We ran r²SCAN on an O atom (bonded to 1 In and 2 Ga; 3.30 Å from the defect) at an O vacancy holding one H (charge -1; as H on metal; the missing O was bonded to 1 Ga and 2 Zn; nearest metals Zn at 1.3 Å, Zn at 1.6 Å, Ga at 1.7 Å, In at 3.1 Å and Zn at 3.5 Å) in low-density a-InGaZnO<sub>4</sub> (ρ = 5.24 g/cm³) (remark: such values missed their lab check; a learned potential made the glass; metals trap two of the electrons, and in HSE06 such forms are almost never as stable as charge +1) and found that its quadrupole coupling C_Q of ¹⁷O is 4.42 MHz and its field-gradient asymmetry η is 0.64.